DFT results

PBEsol run on KAsS3 in P1, Cl substituting for S (2-fold site), 1 in 18 finished: substitution energy = 0.2 eV
HSE06 run on NiSn(10-11) surface in P6/mmm, no. 191, 5.2 Å thick film finished: work function = 4.4 eV
PBEsol run on Fe2Co3(0001) surface in R-3m, no. 166, 12.1 Å thick film finished: surface energy = 3.0 J/m2
GFN1-xTB (tight binding) run on NbW3S3Se5 in Pm, no. 6, V_Se^0 (site 4 of 5), 24-atom supercell (remark: doubtful: the average over energy may be far from the value at the Fermi level itself, and can even change the other way) finished: density of states within about 0.4 eV of the Fermi level = 0.189 states/eV per atom
HSEsol run on Cd5ZnTe6(10-10) surface in P31m, no. 157, 20.4 Å thick film finished: ionization energy = 5.7 eV
r2SCAN run on polonium(311) surface in Pm-3m, no. 221, 5.0 Å thick film finished: mean distance to the nearest neighbour = 3.128 Å, distance between the film's outermost nuclei = 3.903 Å, shortest distance between two atoms = 3.079 Å
SevenNet-0 (machine-learned potential) run on Be2HgZnTe4 in P3m1, no. 156, Sb_Te (next to 1 Be and 3 Zn), substitution level 1/16 finished: substitution energy = 0.9 eV
HSE06 run on Cu3ZnAl2 in Imma, no. 74 finished: computed band gap = 0.0 eV
HSE06 run on Rh2Ni3, slab model of the (001) surface, thickness ≈ 13 Å, indexed as {110} in the underlying cubic cell, Cu substituted for the outermost Ni finished: density of states within about 0.2 eV of the Fermi level = 0.362 states/eV per atom, spin polarisation near the Fermi level = -26.92 %, largest spin moment on one atom = 1.158 μB
GAM run on SnSi2 in P2/m, no. 10, As_Si (site 2 of 4), substitution level 1/16 finished: computed gap between filled and empty levels = 0.000 eV
MS0 run on MgCdZn2O4 in I-4, neutral Zn vacancy (site 1 of 2), 32-atom cell, from the pure elements (remark: doubtful: it includes the strain energy of another functional's geometry) finished: formation energy = 5.2 eV
PBEsol run on Ta5W4Zn(101) surface in P4/mmm, no. 123, 12.7 Å thick film finished: work function = 4.1 eV
LDA run on Pb2Bi2S5 in P-3m1, no. 164, 2D slab, 1-layer-thick film (remark: doubtful: it includes the strain energy of another functional's geometry) finished: formation energy = -0.5 eV/atom
r2SCAN run on Ti12ZnGa3 in P4/mmm, no. 123, Zn_Ti^0 (site 2 of 5), 32-atom supercell, elemental reference states finished: formation energy = -0.1 eV
r2SCAN run on chalcopyrite cadmium silicon arsenide, Bi_Cd, Bi doping level: 12.5% finished: lattice constant a = 6.029 Å, lattice constant c = 10.77 Å, mean distance from the doped site to its 4 nearest neighbours = 2.834 Å, change in volume per atom = 2.090 %
WC run on K2PdTe2 in Cmc2_1, no. 36 finished: hole mass (harmonic mean over directions) = 1.459 m_e
HISS run on CuIn(100) surface in I4/m, no. 87, 4.7 Å thick film finished: density of states within about 0.2 eV of the Fermi level = 0.351 states/eV per atom
PBEsol run on La2Cu2Ga in Immm, no. 71 finished: lowest optical phonon at the zone centre (negative if imaginary) = 58.69 cm⁻¹
B1WC run on Cs4Sn2BrCl3I4 in C2/m, no. 12 finished: computed band gap = 2.2 eV
PET-MAD-S 1.6 (machine-learned potential) run on Fr2HgF2Cl2(100) surface in I4/mmm, no. 139, 7.4 Å thick film finished: surface energy = 0.3 J/m2
r2SCAN+rVV10+SOC run on La5GeSe4 in I4/m, no. 87, H_i^0, 30-atom supercell, elemental reference states finished: formation energy = 0.0 eV
HSEsol run on V2Al3(001) surface in P4_132, no. 213, 10.0 Å thick film finished: computed band gap = 0.0 eV
r2SCAN+rVV10 run on 2H-niobium disulfide in P6_3/mmc, no. 194, Ge_S, Ge doping level: 25% finished: lattice constant a = 3.245 Å, lattice constant c = 11.79 Å, mean distance from the doped site to its 3 nearest neighbours = 2.767 Å, change in volume per atom = -7.443 %
HSE06 run on YIr2B2 in Fddd, (010) surface, 4.6 Å film finished: density of states within about 0.2 eV of the Fermi level = 0.535 states/eV per atom